First-principles data

Task: estimate the r²SCAN result for eta-Nb₃Fe₃N.
Answer: volume 13 Å³ per atom

Task: estimate the r2SCAN+rVV10 result for C₂₀H₃₂Ag₂N₆O₆P₂ [P-1].
Answer: energy above hull 270 meV/atom, cohesive energy 4.48 eV/atom and density 2.00 g/cm³

Q: What does r²SCAN give for La3Rh9GeB2 [P-3m1]?
A: The elastic constant (C11) is 206 GPa, the elastic constant (C12) is 129 GPa, the elastic constant (C13) is 148 GPa, the elastic constant (C33) is 179 GPa, the elastic constant (C44) is 71.6 GPa and the elastic constant (C14) is -41.0 GPa.

Task: estimate the r²SCAN result for LaY4Pd5 [P4/mmm].
Answer: bulk modulus 92 GPa

Q: What does r²SCAN give for RhGaAl₂ [Cmcm]?
A: The elastic constant (C11) is 119 GPa, the elastic constant (C12) is 103 GPa, the elastic constant (C13) is 95.5 GPa, the elastic constant (C22) is 291 GPa, the elastic constant (C23) is 94.0 GPa and the elastic constant (C33) is 199 GPa.

Task: estimate the r²SCAN result for LaCuGeF [P4/nmm].
Answer: formation energy -1.9 eV per atom

Task: estimate the r²SCAN result for HfIr [Cmcm].
Answer: states at the Fermi level per eV per atom of its element (Hf 5d) 0.21 and states at the Fermi level per eV per atom of its element (Ir 5d) 0.24

Q: What does r²SCAN give for Ta₆MnGa₂ [P-62m]?
A: The mean interband ε2 from 800 to 2500 nm is 34.